the reaction HF* → F* + H* on Ir(100) / harmonic transition-state theory on rev-vdW-DF2 (remark: this method missed its lab check on barriers) / log₁₀ of the forward rate constant kf (s⁻¹) at 200 °C: 7.2 / log₁₀ of the forward rate constant kf (s⁻¹) at 300 °C: 7.7 / log₁₀ of the forward rate constant kf (s⁻¹) at 400 °C: 8.1 / log10 of the reverse rate coefficient in s⁻¹ per surface site at 300 °C, for unit coverages of the reacting species: 5.9 / reactive sticking coefficient at 300 °C (log10): -3.5